Compound, Space group, Case, Theory, Remark, Energy of substitution [eV]
monoclinic Bi₄I₃Br, Cm, "Si at the Bi position (site 3 of 4), 1 out of 12", SevenNet-0 (machine-learned potential), doubtful: it includes the strain energy of another functional's geometry, 1.30
tetragonal ThGeTe, I4/mmm, "P at the Te position, 1 out of 10", r2SCAN, -, 0.80
tausonite (SrTiO₃), -, "Ta at the Ti position, 1 out of 8", r²SCAN+D3(BJ)-ATM, doubtful, 0.73
trigonal MoVS₃Se, P3m1, "Nb at the vanadium position, 1 out of 4", vdW-DF, doubtful: it includes the strain energy of another functional's geometry, -0.29
Ni4GeSi3, R3, "Fe substituting for Ni (next to 1 Ge, 6 Ni and 6 Si), 1 in 16", MACE-MPA-0 (machine-learned potential), -, -0.29
HfZr3, P63/mmc, "Sc substituting for Hf, 1 in 6", PET-OMat-S (machine-learned potential), -, -0.18
AlB2-type YB₂, -, "N at the B position, 1-in-16 doping, with -1% equibiaxial strain parallel to (0001)", PBE, -, 0.23
rutile GeO₂, -, "Fe at the Ge position, 1 out of 8", optB88-vdW, doubtful: it includes the strain energy of another functional's geometry, 1.29
hexagonal SrIn₂As₂, P6₃/mmc, "Pb at the As position, 1 out of 12", r2SCAN, doubtful, 1.93
cubic Li₂AuCd, Fm-3m, "Ag at the Cd position, 1 out of 8", r2SCAN, -, 0.18
monoclinic Ge₃SiO₈, C2/m, "Sb at the Si position, 1 out of 4", PET-OMat-S (machine-learned potential), -, 4.21
monoclinic W₂S₃Se, C2/m, "Fe at the W position (next to 4 S and 2 Se), 1 out of 8", PBE+D3(BJ), -, 2.42